DFT results

crystal & system & functional & remark & E° vs SHE [V] \\
\hline
[WO$_2$Cl(OH)(H$_2$O)$_2$](aq) + e⁻ ⇌ [WOCl(OH)$_3$(H$_2$O)]⁻(aq) & - & ωB97M-V/SMD//B3LYP-D4 with no outer waters and a literature proton hydration energy & this method missed its lab check; the method's mean absolute error on like measurements is 0.49 V & -0.25 \\
aqueous half-reaction [TiOF$_3$(OH)]²⁻ + H⁺ + e⁻ ⇌ [TiF$_3$(OH)$_2$]²⁻ & - & ωB97M-V/SMD//B3LYP-D4 with 12 explicit outer waters & the method's mean absolute error on like measurements is 0.19 V & -0.52 \\
aqueous half-reaction [Cu(NH3)(H2O)5]³⁺ + e⁻ ⇌ [Cu(NH3)(H2O)4]²⁺ + H2O & - & r2SCAN-D4/SMD//B3LYP-D4 with 12 explicit outer waters & the method's mean absolute error on like measurements is 0.30 V; a structure keeps a stray imaginary mode & 1.90 \\
aqueous half-reaction [Ce(C2H6O7P2)(H2O)7]²⁺ + e⁻ ⇌ [Ce(C2H6O7P2)(H2O)6]⁺ + H2O & ligand, in any protonation state: 1-hydroxyethane-1,1-diphosphonate & LC-ωPBE-D3(BJ)/SMD//B3LYP-D4 with no outer waters and a literature proton hydration energy & the same calculation in ωB97M-V/SMD missed its lab check; the method's mean absolute error on like measurements is 0.44 V & 2.50 \\
the aqueous half-reaction [NiCl(H2O)5]²⁺ + e⁻ ⇌ [NiCl(H2O)5]⁺ & - & ωB97M-V/C-PCM//B3LYP-D4 with no outer waters and a literature proton hydration energy & the same calculation in ωB97M-V/SMD missed its lab check; spin-contaminated & 3.67 \\
aqueous [Sn(C$_6$H$_5$O$_7$)(OH)$_2$(H$_2$O)]⁻/[Sn(C$_6$H$_5$O$_7$)(H$_2$O)]⁻ redox couple (reduction consumes 2 H⁺ and 2 e⁻ and releases 2 H$_2$O) & ligand, in any protonation state: citrate & r2SCAN-D4/SMD//B3LYP-D4 with 12 explicit outer waters & the method's mean absolute error on like measurements is 0.30 V & -0.03 \\
aqueous half-reaction [Sn(C$_6$H$_5$O$_7$)(OH)$_3$]²⁻ + 2 H⁺ + 2 e⁻ → [Sn(C$_6$H$_4$O$_7$)(H$_2$O)]²⁻ + 2 H$_2$O & ligand, in any protonation state: citrate & PBE0-D3(BJ)/SMD//B3LYP-D4 with no outer waters & the same calculation in ωB97M-V/SMD missed its lab check; the method's mean absolute error on like measurements is 0.38 V & 0.17 \\
the aqueous half-reaction [TiF2(OH)2(H2O)2] + H⁺ + e⁻ ⇌ [TiF2(OH)(H2O)3] & - & ωB97M-V/C-PCM//B3LYP-D4 with no outer waters & the same calculation in ωB97M-V/SMD missed its lab check & -0.27 \\
aqueous half-reaction [Cu(NH3)4(H2O)]³⁺ + H2O + e⁻ ⇌ [Cu(NH3)4(H2O)2]²⁺ & - & LC-ωPBE-D3(BJ)/SMD//B3LYP-D4 with no outer waters and a literature proton hydration energy & the same calculation in ωB97M-V/SMD missed its lab check; the method's mean absolute error on like measurements is 0.44 V & 2.28 \\
half-reaction [WOF$_3$(OH)(H$_2$O)]⁻(aq) + e⁻ ⇌ [WF$_3$(OH)$_3$]²⁻(aq) & - & PBE0-D3(BJ)/SMD//B3LYP-D4 with 12 explicit outer waters & the method's mean absolute error on like measurements is 0.19 V & -1.20 \\
aqueous half-reaction [TeOF4(OH)]⁻ + 2 H⁺ + 2 e⁻ ⇌ [TeF4(OH)]⁻ + H2O & - & r2SCAN-D4/SMD//B3LYP-D4 with no outer waters & the same calculation in ωB97M-V/SMD missed its lab check; the method's mean absolute error on like measurements is 0.26 V & 1.13 \\
aqueous [Cu(C$_7$H$_6$N$_2$)(H$_2$O)$_5$]²⁺/[Cu(C$_7$H$_6$N$_2$)(H$_2$O)$_2$]⁺ couple with release of 3 H$_2$O & ligand, in any protonation state: benzimidazole & PBE0-D3(BJ)/SMD//B3LYP-D4 with no outer waters and a literature proton hydration energy & the same calculation in ωB97M-V/SMD missed its lab check; the method's mean absolute error on like measurements is 0.38 V & 0.71 \\